Calculated properties

| formula | case | theory | remark | result |
|---|---|---|---|---|
| Si(100)-(2×1), with one H on each dimer atom versus amorphous SiO2 with 4.1 OH per nm² | initial uptake of HfCl4 after the inhibitor trimethoxy(propyl)silane (100 Pa; a full layer wherever it stays), precursor at 10 Pa | transition-state theory on rev-vdW-DF2//r²SCAN+rVV10 (no better than guessing on published processes) | this method missed its lab check on sticking probabilities; first steps on ideal surfaces, not a film's selectivity; one patch of a glass that a learned potential made; the limits are for a further step that takes 1 s or no time; the slab has a lower form; this approach missed its lab check on selectivity | lower limit of log₁₀[r_uptake(H-terminated Si)/r_uptake(SiO2)] at 150 °C -19.7; lower limit of log₁₀[r_uptake(H-terminated Si)/r_uptake(SiO2)] at 250 °C -16.4; lower limit of log₁₀[r_uptake(H-terminated Si)/r_uptake(SiO2)] at 350 °C -13.8; upper bound on log₁₀[r_uptake(H-terminated Si)/r_uptake(SiO2)] at T = 150 °C -13.4; upper bound on log₁₀[r_uptake(H-terminated Si)/r_uptake(SiO2)] at T = 250 °C -11.3; upper bound on log₁₀[r_uptake(H-terminated Si)/r_uptake(SiO2)] at T = 350 °C -9.5 |
| W(110)/m-HfO2(010)/W(110) stack with an interstitial N | 1.3 Å from the outermost atomic plane of the electrode at interface 1, 9.4×10¹³ cm⁻² | DFT (r2SCAN) | one site in one model | electrons donated by the defect to the electrode (Bader) -1.28; N–W bond length, the shortest bond of the N atom 2.08 angstrom; Q_Bader(N) -1.58 e |
| an extra Hg atom in amorphous Pd78Cu6Si16 | relaxed from the largest voids, mean over sites | RPBE on r²SCAN geometries | not checked against measurements; a learned potential made the glass | incorporation energy with respect to bulk Hg 0.76 eV; insertion energy at the transition state of the easiest hop, with respect to bulk Hg 1.42 eV |
| carbon dangling bond (three silicon neighbors) with added fluorine near the interface between SiO2 and the polar faces of 4H-SiC (model 3) | at a depth of 0.9 Å in 4H-SiC, measured from interface 2 between its C face (000-1) and SiO2 | TASK | one site in one model; a metastable level in HSE06; a lower structure may be missing; a nearby site is lower; a lower state of another sort isn't counted; the same calculation in HSE06 missed its lab check | (0/-1) charge transition level above the VBM of 4H-SiC 2.59 eV |
| Si2Cl6 adsorbed on β-Si3N4(0001) with 6.0 OH and 6.0 NH per nm² | coverage 0.67 per nm², intact | r²SCAN+rVV10 | not checked against measurements; partly dissociated, with a bond stretched by over 18%; the surface is metastable, as it has a lower form; a bond of the surface opens | ΔE_ads (negative means binding) -0.92 eV |
| wurtzite AlN with As on 8.33% of the anion sites | stress-free, Al48N44As4 cell, single domain | r²SCAN+rVV10 | this method missed its lab check | piezoelectric strain coefficient d33 4.7 pm/V; piezoelectric strain coefficient d31 -1.8 pm/V; piezoelectric strain coefficient d15 -2.6 pm/V; effective piezoelectric coefficient d33,f of a clamped film along c 3.79 pm/V |
| α-TeO2 | O-site S | DFT (r2SCAN) | - | distance between S and its nearest neighbor O in the +4 charge state 1.56 angstrom; off-centre displacement of the S atom at charge +4 1.04 angstrom; distance between S and its nearest neighbor Te in the 0 charge state 2.34 angstrom; off-centre displacement of the S atom at charge 0 0.41 angstrom; distance between S and its nearest neighbor Te in the -2 charge state 2.36 angstrom; off-centre displacement of the S atom at charge -2 0.36 angstrom |
| gas-phase reaction SiH3OCH(CH2N(CH3)2)(CH3) → Hdmap + SiH2 | Hdmap: 1-dimethylamino-2-propanol | ωB97M-V//PBE0-D3(BJ) | this method missed its lab check on main-group barriers; the saddle lies below the separated products | enthalpy of activation at 298 K for a single step 265.8 kJ/mol |